First-principles data

Crystal, Symmetry, Theory, Remark, B0 [GPa]
ZrIr4Zn, F-43m, SevenNet-l3i5 (machine-learned potential), -, 248
Sc4InAl3N8, C2/m, PET-OMat-S (machine-learned potential), -, 199
CuNa2SbI6, P4/m, PET-MAD-S 1.6 (machine-learned potential), -, 24
GeSi2C2Sn, P3m1, SevenNet-l3i5 (machine-learned potential), -, 111
half-Heusler ScPdSb, F-43m, rev-vdW-DF2, -, 105
LaInTe3, P3m1, MACE-MPA-0+D3(BJ) (machine-learned potential), -, 33
FeCu3, P4/mmm, EAM (force field), doubtful, 130
Fe5Cu3, I4/mmm, MACE-MPA-0 (machine-learned potential), -, 157